[r2SCAN] TlSrPbTaO6 (space group R3): electronic permittivity by r2SCAN = 5.70
[r2SCAN] orthorhombic ZrScP (space group Pnma): volume = 19.3 Å³ per atom
[r2SCAN+U] monoclinic TcVBr4Cl2 (space group C2): theoretical band gap = 0.77 eV
[G0W0 from HSE06] Cs2S (space group P63/mmc): least direct gap by G0W0 from HSE06 = 4.44 eV, excess of the least direct gap over the band gap by G0W0 from HSE06 = 0.08 eV
[HSE06] tetragonal HgLiNaO2 (space group P4/nmm): theoretical least direct gap = 3.74 eV, density = 5.85 g/cm³
[r2SCAN] RbAgTe (space group Pmma): formation energy = -0.72 eV per atom
[r2SCAN] MnNb3N4 (space group Pm-3m): density = 7.68 g/cm³, cohesive energy = 6.21 eV/atom, states at Fermi level = 0.433 per eV per atom
[r2SCAN] orthorhombic GdB2C (space group Pmma): net magnetic moment = 0.00 μB per atom
[r2SCAN, calibrated] orthorhombic Ag3Sb (space group Cmcm), element: Sb: isomer shift of ¹²¹Sb = -1.76 mm/s
[r2SCAN] rhombohedral CuAgCaF6 (space group R-3): volume = 14.7 Å³ per atom
[HSEsol] monoclinic Y2CaSe4 (space group C2/m): theoretical least direct gap = 2.66 eV, density = 4.51 g/cm³, energy above competing phases = -5 meV/atom [lab value: Y2CaSe4 (Yb3Se4 type): density 4.47 g/cm³ (X-ray)]
[rev-vdW-DF2] Rb2NaGaAs2 (space group Ibam): density = 3.93 g/cm³, energy above competing phases = -75 meV/atom